Relaxed structures from a DFT study of Ge on Zr's site next to Hf on Zr's site in ZrO2 (P21/c)

They can include metastable forms, forms that only their symmetry keeps from distorting, and reference structures, such as a clean host or a free molecule. Many lattices were held, and may come from another functional. Learned potentials proposed many of the starting structures, and made any amorphous part.

A supercell with the defect (1 Ge, 1 Hf, 96 O and 46 Zr atoms, charge -1, net moment 1 μB), relaxed in HSE06:
144
Lattice="-4.2917 -10.4497 -5.2508 4.2917 -10.4497 5.2508 -11.1685 5.2249 5.2802" pbc="T T T"
Zr -3.406 -10.238 -3.753
O -4.969 -9.118 -2.704
O -4.514 -11.785 -2.452
O -4.49 -6.58 -2.502
O -2.62 -14.775 -1.827
O -7.781 -9.556 -1.819
O -2.617 -9.547 -1.845
O -2.622 -4.33 -1.833
Zr -6.067 -10.67 -1.5
Zr -6.059 -5.458 -1.53
Zr -3.819 -13.284 -1.091
Zr -8.97 -8.062 -1.082
Zr -3.817 -8.069 -1.096
O -2.101 -17.408 -0.798
O -7.268 -12.164 -0.768
O -2.109 -12.162 -0.785
O -12.401 -6.947 -0.774
O -7.255 -6.944 -0.781
O -2.109 -6.942 -0.787
O -5.379 -14.411 -0.115
O -0.228 -14.382 -0.126
O -10.526 -9.186 -0.105
O -5.384 -9.183 -0.096
O -0.236 -9.18 -0.128
O -10.517 -3.959 -0.108
O -5.377 -3.951 -0.126
O -0.233 -3.971 -0.126
O -0.185 -19.556 -0.016
O -10.074 -6.498 0.145
O -4.925 -6.49 0.125
O -4.937 -11.723 0.154
O -3.052 -13.955 0.804
O -8.197 -8.738 0.81
O -3.052 -8.737 0.8
O -13.297 -3.562 0.799
O -8.194 -3.51 0.808
O -3.037 -3.499 0.768
Zr -1.308 -18.099 1.098
Zr -6.509 -12.852 1.12
Zr -1.343 -12.842 1.1
Zr -11.652 -7.619 1.119
Zr -6.488 -7.616 1.113
Zr -1.348 -7.603 1.099
Zr -11.656 -2.398 1.114
Zr -6.491 -2.385 1.116
Zr -1.299 -2.368 1.11
Zr -4.237 -15.46 1.542
Zr 0.914 -15.449 1.519
Zr -4.253 -10.232 1.544
Hf 0.846 -10.212 1.485
Zr -9.399 -5.005 1.544
Zr -4.236 -4.985 1.517
Zr 0.921 -4.995 1.517
Zr -4.24 0.221 1.537
Zr -9.406 -10.23 1.553
O -2.528 -16.56 1.837
O -2.537 -11.346 1.842
O -2.534 -6.11 1.833
O -7.692 -0.895 1.848
O -2.535 -0.896 1.847
O -7.693 -11.35 1.861
O -12.826 -6.129 1.867
O -7.69 -6.129 1.852
O -5.802 -14.33 2.517
O -0.656 -14.33 2.504
O -10.962 -9.1 2.53
O -5.81 -9.103 2.526
O -0.661 -9.105 2.485
O -10.956 -3.885 2.526
O -5.805 -3.881 2.502
O -0.648 -3.874 2.505
O -5.815 1.346 2.513
O -0.204 -11.787 2.739
O -5.349 -6.566 2.745
O -5.346 -17.019 2.765
O -10.511 -11.756 2.786
O -5.362 -11.791 2.775
O -10.498 -6.565 2.777
O -0.213 -6.567 2.76
O -10.511 -1.35 2.777
O -5.366 -1.341 2.765
O -8.618 -14.785 3.435
O -3.475 -14.777 3.432
O -3.476 -9.553 3.43
O 1.594 -9.611 3.414
O -8.624 -9.535 3.438
O -8.626 -4.322 3.432
O -3.472 -4.315 3.408
O -8.643 0.907 3.431
Zr -6.926 -15.9 3.742
Zr -1.769 -10.671 3.735
Zr -12.086 -5.447 3.732
Zr -6.915 -5.446 3.737
Zr -1.772 -5.44 3.731
Zr -6.941 -0.212 3.744
Zr -12.072 -10.67 3.759
Zr -6.936 -10.686 3.756
Zr -12.071 -0.224 3.754
Zr 0.474 -13.291 4.147
Zr -9.867 -13.331 4.178
Zr -4.676 -13.285 4.167
Zr -9.822 -8.052 4.179
Zr -4.676 -8.053 4.16
Zr 0.471 -8.04 4.172
Zr -9.825 -2.836 4.173
Zr -4.68 -2.839 4.172
Zr -9.871 2.443 4.172
O 2.207 -12.145 4.446
O -8.133 -12.164 4.485
O -2.963 -12.162 4.471
O -8.127 -6.915 4.507
O -2.96 -6.94 4.46
O -8.125 -1.714 4.475
O -1.092 -9.181 5.13
O -6.248 -3.961 5.126
O -6.245 -9.174 5.155
O -10.946 -11.686 5.401
O -5.789 -11.718 5.396
O -0.632 -11.719 5.381
O -10.945 -6.477 5.402
O -5.779 -6.493 5.352
O -0.631 -6.5 5.383
O -10.941 -1.276 5.407
O -5.792 -1.272 5.399
O -10.834 3.833 5.542
O -3.907 -3.525 6.045
O -9.059 -8.733 6.071
O -3.912 -8.733 6.051
O 1.231 -8.724 6.055
O -9.077 -3.528 6.075
O -9.031 1.676 6.06
Zr -7.314 -7.627 6.374
Zr -2.208 -7.611 6.368
Zr -7.347 -2.39 6.385
Zr -5.11 -10.223 6.809
Zr -5.145 -5.016 6.825
O -8.559 -11.36 7.115
O -8.592 -6.128 7.134
O -3.376 -6.114 7.094
O -8.558 -0.909 7.124
O -6.605 -3.799 7.728
O -6.703 -9.141 7.777
O -6.152 -6.643 7.926
Ge -8.139 -5.526 8.844
